Calculated properties

## Al2O3 on Si(001), O atom (bonded to 3 Al at 1.82 to 2.11 Å; 4.7 Å from the defect's centre; 6.7 Å into the amorphous Al2O3 from the interface) at an O vacancy (charge +2; 3.8 Å into the amorphous Al2O3 from the interface) in a stack
r2SCAN ΔSCF on HSE06 geometries results
remark: atoms' shifts narrowly missed their lab check; one small model of the interface; includes a wider rearrangement of the stack; an unsure alignment; a final state kept from drawing electrons into an empty level
O 1s core-electron binding energy shift (ΔCEBE), zeroed at the interior average of the amorphous Al₂O₃ film without the defect: 0.98 eV

## monoclinic ZrO₂ (space group No. 14), gallium–titanium defect pair (Ga(Zr)–Ti(Zr)), charge -1, atom: O with 1 Ti at 1.99 Å, 2 Zr at 2.15 to 2.21 Å and 1 Ga at 2.47 Å, 2.0 Å from the defect
PBEsol ΔSCF on r2SCAN geometries results
remark: such values missed their lab check
O 1s core-level shift relative to the same site in the perfect crystal: -0.57 eV
O 1s BE shift referenced to the mean over O sites in the pristine host: -0.35 eV

## the product complex of the gas-phase silylation IrCl3 + SiHCl3 → Ir(SiCl3)Cl2 + HCl, triplet
ωB97X-D3(BJ) results
r(Ir–Cl) of the scissile bond: 2.64 Å
Mayer bond order of the Ir–Cl bond broken in the reaction: 0.31
r(H–Si) of the scissile bond: 3.05 Å
Mayer bond order of the H–Si bond broken in the reaction: 0.00
r(Ir–Si) for the bond made in the reaction: 2.25 Å
Mayer bond order of the new Ir–Si bond made by the reaction: 1.12

## GaN, chlorine in an interstitial position, charge state +1
r²SCAN results
separation of chlorine from its 2nd nearest neighbouring nitrogen atom: 2.37 Å
k_stretch(Cl–N) for the 2nd closest N atom to Cl: 4.0 eV/Å²

## a shorted capacitor of tetragonal (P4mm) PbZr0.5Ti0.5O3 (001) between Ir-ended IrAl(001) electrodes, 16 cation planes thick, ending in (Zr,Ti)O2 below and PbO above, ordered alloy, CsCl-type IrAl strained to fit the film, abrupt single-domain model
TASK on r2SCAN+rVV10 geometries results
remark: not checked against measurements; the electrode is strained by up to 5.7%; sensitive to the k-mesh; carriers spilled into the film in r2SCAN+rVV10, so barriers and fields reflect a pinned band edge, not the interface
shift in the average of the top and bottom electron barriers on switching the polarization from down to up: 0.85 eV

## HCl* → Cl* + H* on Si-terminated Mo₃Si(110) with 11.8 O/nm² precoverage, cell cross-section 1.35 nm^2
harmonic transition-state theory on optB88-vdW//rev-vdW-DF2 results
remark: the same calculation in rev-vdW-DF2 missed its lab check on clean surfaces' barriers; the surface itself rearranges; an adsorbed state may be short-lived; the layer has a lower arrangement that the search missed
log10(k_f/s⁻¹) at 200 °C: 5.1
log10(k_f/s⁻¹) at 300 °C: 6.5
log10(k_f/s⁻¹) at 400 °C: 7.4

## added carbon atom in amorphous Ta₅₀N₃₂O₁₈, averaged over cells
r2SCAN on a learned potential's geometries results
remark: a learned potential made the glass; too high, as those sites weren't relaxed in DFT
median ΔE of the other sites relative to the lowest-energy site: 4.18 eV

## splitting of surface-bound Al(N(CH₃)₂)2(Me-amd) into the adsorbates Al(N(CH₃)₂)2 and Me-amd on RuAl(110) terminated by a mixed Al–Ru layer, Me-amd: N,N'-dimethylacetamidinate
r2SCAN+rVV10//rev-vdW-DF2 results
remark: the same calculation in rev-vdW-DF2 missed its lab check; the slab's lower magnetic state isn't used
activation barrier relative to the adsorbed reactant: 0.36 eV
E_TS relative to the gas-phase reactant: -2.68 eV